Calculated properties

RPBE//r2SCAN+rVV10 run on α-cristobalite SiO₂(101) surface with a single-silanol density of 4.9 nm⁻², reaction O-Zr(NMe2)3* + H → O-Zr(NMe2)2* + HNMe2 (ligand's removal by a hydrogen atom; following O-H* + Zr(NMe2)4 → O-Zr(NMe2)3* + HNMe2; the grafted Zr is bonded to one O and one OH of the surface), 1.63 nm² supercell (remark: not checked against measurements; other bonds change too) finished: overall reaction energy, from separated reactants to separated products = -1.21 eV, energy of the adsorbed products relative to the separated reactants, before desorption = -1.29 eV, energy needed to release the adsorbed product into the gas phase = 0.08 eV
r2SCAN+rVV10//rev-vdW-DF2 run on surface step IrCl₃* + Al* → IrCl₂* + AlCl* on the (111) face of iridium (remark: this method puts whole depositions too far uphill; a bond is so stretched that an adsorbate may be little more than its pieces) finished: ΔE_r (each adsorbed species calculated separately) = -1.34 eV
rev-vdW-DF2//r2SCAN+rVV10 run on 4H-SiC(0001) with a monolayer of H (one on each outermost Si atom), etch step (*C)2SiF2 + HF(g) → (*C)SiF3 + *CH (HF breaking the Si-C back bond; once the site has reacted with 1 HF), cell area 0.98 nm² (remark: not checked against measurements; on the hexagonally stacked one of this polytype's two terraces; other bonds change too) finished: ΔE (separated reactants → product) = -0.75 eV
rev-vdW-DF2 run on the reaction Mo(CH3C(CH2)(CH3)N)((CH3)3CN)* → Mo((CH3)3CN)* + CH3C(CH2)(CH3)N* on Mo(111) (remark: this method puts whole depositions too far uphill) finished: ΔE_r (each adsorbed species calculated separately) = 0.60 eV
HSE06-D3(BJ)//r2SCAN+rVV10 run on H-covered Ge(001)-2×1, strained by −3.0% in its plane, reaction H* + H* → H2(g) (recombinative desorption) at the two atoms of one dimer (Ge-H and Ge-H), 2.41 nm² cell (remark: not checked against measurements) finished: ΔE to the non-interacting products (reaction energy) = 1.39 eV, ΔE(ads. products), pre-desorption reaction energy = 1.29 eV, energy needed to release the adsorbed product into the gas phase = 0.10 eV
rev-vdW-DF2 run on reaction Ru(acac)2(CO)2* + O* → Ru(acac)(CO)2* + CH3C(O)2CHC(CH3)O* on Ru(10-15), acac: acetylacetonate (remark: this method puts whole depositions too far uphill) finished: ΔE_r (each adsorbed species calculated separately) = -1.93 eV
optB88-vdW//rev-vdW-DF2 run on the reaction AlH(CH3)Cl* → Al(CH3)Cl* + H* on Al/Ir-terminated IrAl(110) (remark: this method puts whole depositions too far uphill; a bond is so stretched that an adsorbate may be little more than its pieces) finished: ΔE_r (each adsorbed species calculated separately) = 0.04 eV
r2SCAN+rVV10 run on hydrogen-terminated silicon (111) with one Si-H bond per top-layer atom, etch step (*Si)3Si• + F2(g) → (*Si)3SiF + F(g) (the dangling bond taking F from F2), cell area 1.15 nm² (remark: not checked against measurements; other bonds change too) finished: energy of the separated products relative to the separated reactants = -4.16 eV, reaction energy before product desorption (relative to isolated reactants) = -7.43 eV, energy required to desorb the volatile reaction product = 3.27 eV
r2SCAN+rVV10//rev-vdW-DF2 run on F atom transfer from adsorbed SiClF₂ to the Si-terminated Mo₃Si(110) surface, leaving SiClF* (remark: not checked against measurements) finished: ΔE_r (each adsorbed species calculated separately) = 0.46 eV
optB88-vdW//rev-vdW-DF2 run on decomposition of a surface-bound C6 chain to 2 CCC adsorbates on silicon-terminated TaSi₂(10-12), chain-C6: a chain of bare carbon atoms (remark: not checked against measurements; the surface itself rearranges) finished: ΔE_r (each adsorbed species calculated separately) = -0.34 eV
rev-vdW-DF2 run on dissociation of adsorbed CNH into adsorbed CN and H on the Si/Ti-terminated Ti₅Si₃(0001) surface (remark: not checked against measurements; the program warned about an electronic state) finished: ΔE_r (each adsorbed species calculated separately) = -1.23 eV
rev-vdW-DF2 run on reaction CH2C* → CH2* + C* on Mo/Si-terminated tetragonal MoSi2(110) (remark: not checked against measurements) finished: ΔE_r (each adsorbed species calculated separately) = 0.48 eV
rev-vdW-DF2 run on reaction Al(C₂H₅)₂F* → Al(C₂H₅)F* + C₂H₅* on Al-terminated γ-TiAl(110) (remark: this method puts whole depositions too far uphill) finished: ΔE_r (each adsorbed species calculated separately) = 0.00 eV
r2SCAN+rVV10//rev-vdW-DF2 run on SiHOCH(CH₃)₂* → CH₃CH(CH₃)O* + SiH* on Si-terminated C54-TiSi₂(111) (remark: not checked against measurements) finished: ΔE_r (each adsorbed species calculated separately) = 0.21 eV
optB88-vdW//rev-vdW-DF2 run on dissociation of BHOC(CF₃)(CHC(CF₃)(O))* into hfac* and BH* on the Cu(111) surface, hfac: hexafluoroacetylacetonate (remark: not checked against measurements) finished: ΔE_r (each adsorbed species calculated separately) = 0.78 eV
RPBE//rev-vdW-DF2 run on surface step C₂H₂* + O* → CHC* + OH* on the (211) face of rhodium (remark: not checked against measurements) finished: ΔE_r (each adsorbed species calculated separately) = -0.58 eV